V₃C₂P (P6₃/mmc, #194)
functional: r²SCAN
real part ε1 of the complex permittivity for 633 nm light: -5.6
ε″(633 nm): 22

C₁₁H₁₂BrClN₂O₂ (P-1, #2)
functional: r²SCAN + spin-orbit coupling
valence-band spin-splitting energy: 0.00 meV
linear-in-k valence-band spin-splitting parameter: 0.00 eV Å
spin splitting ΔCB: 0.00 meV
spin-splitting parameter α of the conduction band: 0.00 eV Å